| Compound | Space group | Functional | Modulus of rigidity (Hill average) [GPa] | Young's modulus (Voigt–Reuss–Hill average) [GPa] | Elastic constant C11 [GPa] | Elastic constant C12 [GPa] | Elastic constant C13 [GPa] | Elastic constant C33 [GPa] |
|---|---|---|---|---|---|---|---|---|
| Sc5Al3N8 | R-3m | SevenNet-l3i5+D3(BJ) (machine-learned potential) | 118.6 | 300.9 | 391.6 | 147.2 | 101.5 | 464.3 |